Simulation summary

We ran r²SCAN on Ta₅FeRu₄ (space group P4/mmm) and found that its volume-normalized absorption cross section of a small nanosphere in water (400–700 nm) is 8.9 μm²/μm³ and its volume-normalized absorption cross section of a small nanosphere in water (700–1350 nm) is 4.7 μm²/μm³. When HfNbIr₆ (space group P4/mmm) is calculated with r²SCAN, the volume-normalized absorption cross section of a small nanosphere in water (400–700 nm) is 6.7 μm²/μm³ and the volume-normalized absorption cross section of a small nanosphere in water (700–1350 nm) is 4.4 μm²/μm³. We ran r²SCAN on Rb₃Au₇ (space group Cmmm) and found that its volume-normalized absorption cross section of a small nanosphere in water (400–700 nm) is 18 μm²/μm³ and its volume-normalized absorption cross section of a small nanosphere in water (700–1350 nm) is 12 μm²/μm³. We ran r²SCAN on SrLaAuZn (space group F4̄3m) and found that its volume-normalized absorption cross section of a small nanosphere in water (400–700 nm) is 37 μm²/μm³ and its volume-normalized absorption cross section of a small nanosphere in water (700–1350 nm) is 7.4 μm²/μm³.